First-principles data

Q: What does LDA give for BaCaNH (P63mc) (+2.4% uniaxial strain along [0001])?
A: The electron effective mass is 3.44 m₀.

Q: What does r2SCAN give for tetragonal Pd4TiSc3 (I4/mmm) (+1% biaxial strain in the (001) plane)?
A: The D(E) averaged from about 0.2 eV below to about 0.2 eV above EF is 0.848 states/eV per atom, the strain energy is 1.375 meV/atom and the ⟨σ∥⟩ (tension positive) is 1.529 GPa.